Calculations on antimony at the sulfur position in MgZnS$_2$ (magnesium zinc sulfide) (space group P$\bar{4}$m2) (1 out of 16) with MS0 yield a computed widest gap in the density of states around E$_F$ of 1.572 eV and a computed electronic gap between occupied and empty levels of 0.619 eV. Calculations on the (11$\bar{2}$0) surface plane of RbLiHgF$_6$ (rubidium lithium mercury fluoride) (space group P312) (t$_{film}$ = 5.4 Å) with DFT-PBEsol yield an ionisation energy of 7.87 eV. With DFT-r2SCAN, we obtain for aluminum at the tin position in Sc$_4$Au$_3$Sn intermetallic (space group R$\bar{3}$m) (1 out of 4) a D(E) averaged from about 0.4 eV below to about 0.4 eV above E$_F$ of 0.711 states/eV per atom. Calculations on the (110) surface plane of W$_3$RuIr$_2$ intermetallic (space group P4/mmm) (t$_{film}$ = 7.8 Å) with DFT-r2SCAN yield a specific surface energy of 3.60 J m-2.